* Ni(PF₃)₄/SiH₃Cl thermal ALD of NiSi on Ni/Si-terminated NiSi(010), cell axes ordered b < a < c, doses: 10 Pa for 2 s then 100 Pa for 10 s, with 5 s purges: a mean-field microkinetic model on r2SCAN+rVV10//rev-vdW-DF2 (worse than guessing on published processes) (remark: this model missed its lab check; no growth of NiSi; that may be false, as this functional puts deposition too far uphill) net Ni growth per cycle (400 °C) 0.00 atoms/nm², net Si growth per cycle (400 °C) 0.00 atoms/nm²